DFT results

* slab model of the tetragonal ZrO2 (110) surface (P42/nmc, free-standing, 2 cation layers), indexed on a 3.6 × 3.6 × 5.2 Å cell, with 2 × (O replaced by 2 F) on each face per 26 Å² cell: r2SCAN+rVV10 (remark: not checked against measurements; the film left that phase as it relaxed, and what it became depends on the search) layer-averaged bond length for cation layer 1 (layer 1 outermost, both faces averaged) 2.096 Å
* unsupported 5-cation-layer (111) slab cleaved from ferroelectric o-HfO2 (Pca21), polar axis c, in-plane lattice relaxed, with areas as cut, bare: r2SCAN+rVV10 (remark: not checked against measurements) bond length averaged over cation layer 1 counting inward from the face toward which the polarization points 2.104 Å, bond length averaged over cation layer 2 counting inward from the face toward which the polarization points 2.115 Å, bond length averaged over cation layer 3 counting inward from the face toward which the polarization points 2.115 Å, bond length averaged over cation layer 4 counting inward from the face toward which the polarization points 2.116 Å, bond length averaged over cation layer 5 counting inward from the face toward which the polarization points 2.098 Å